At the LDA level, neutral H at an interstitial site in ordered Si0.5Sn0.5 (P1) (Si-rich limit, 32-atom supercell) shows a formation enthalpy of 0.71 eV.